CH2CNH* on Al/Cu-terminated η2-CuAl(001), Miller indices in the b < c < a setting; detailed balance with unit sticking on rev-vdW-DF2 (remark: this method missed its lab check on binding energies); log10 of the desorption rate constant in s⁻¹ (200 °C) -10.5; log10 of the desorption rate constant in s⁻¹ (300 °C) -5.4; log10 of the desorption rate constant in s⁻¹ (400 °C) -1.9
H-terminated Si(001)-(2×1) with nonrebonded SB steps, reaction BH3(g) + H* → BH2* + H2(g) (exchange with a surface group; the two bonds swap partners) at a surface Si atom at a step's edge, lateral cell area of 4.73 nm²; rev-vdW-DF2//r2SCAN+rVV10 (remark: not checked against measurements; a higher saddle may lie on the way; the saddle covers only a later part of the step; the saddle covers only part of the step); reverse barrier (from the adsorbed products) 0.19 eV
Al3Ni2 in P-3m1, cobalt diffusion by exchange with a vacancy, Ni-substitutional, in a pair with V_Ni, rich limits at Δμ_i = 0 or zero vacancy formation energy, whichever is reached first, without other compounds; PBEsol on r2SCAN geometries (remark: the same calculation in r2SCAN missed its lab check; diffusion in real samples may be far faster); activation energy of diffusion with equilibrium vacancies (Ni-rich) 4.80 eV; activation energy of diffusion with equilibrium vacancies (Al-rich) 3.25 eV
O interstitial near the amorphous Al2O3/bixbyite In2O3(001) interface, z = 0.4 Å into a-Al2O3 (z = 0 at interface 2), bonding neighbors: q = +2, 2 Al + 1 In, and q = -2, 4 Al; r2SCAN (remark: one site in one model; shallow levels aren't counted; the defect moves or rebonds away from this site; its depth differs with its charge); stable charge with the Fermi level at the VBM of bixbyite In2O3 1 e; stable charge with the Fermi level at the CBM of bixbyite In2O3 -1 e
GaN(0001), with OH on three in four of the top Ga atoms and H2O on the rest, reaction O-H* + ZnEt2 → O-ZnEt* + C2H6 (first ligand exchange), 1.05 nm² cell; HSE06-D3(BJ)//r2SCAN+rVV10 (remark: not checked against measurements; the polar slab has an unscreened field); adsorption energy before reaction (negative if bound) -0.62 eV
amorphous In-Ga-Zn-O (In:Ga:Zn = 1:1:2), Zn atom (neighbours O at 1.92, 1.95, 2.02 and 2.17 Å; nearest metal Ga at 2.75 Å; 2.46 Å from the defect) at interstitial H (charge +1; as a hydroxyl; nearest metals Zn at 2.5 Å, Zn at 2.5 Å, In at 2.7 Å, In at 2.7 Å and In at 2.7 Å); r2SCAN ΔSCF (remark: not checked against measurements; a learned potential made the glass; includes a lasting rearrangement of the glass; without the cell's charged background, about 0.2 eV higher per unit of positive charge); core-level Zn 2p binding-energy shift (relative to its element's mean in the defect-free film) 0.00 eV
amorphous In-Ga-Zn oxide (In:Ga:Zn = 1:3:2), Zn atom (bonded to 4 O; 2.58 Å from the defect) at interstitial H (charge -1; as a hydroxyl; nearest metals Zn at 2.6 Å, Zn at 2.7 Å, Ga at 2.7 Å, In at 2.8 Å and Ga at 2.9 Å); LAK on r2SCAN geometries (remark: such values missed their lab check; a learned potential made the glass; metals trap two of the electrons, and in HSE06 such forms are almost never as stable as charge +1); quadrupole coupling C_Q of ⁶⁷Zn 29.9 MHz
SnZn2O4 in P4122, Au_i center; HSE06 (remark: the guest may have taken a host atom's site; this charge state isn't settled); distance from the Au atom to its nearest neighbour, O (charge +5) 1.97 Å; distance from the Au atom to its nearest neighbour, O (charge +4) 1.99 Å; distance from the Au atom to its nearest neighbour, O (charge +3) 1.99 Å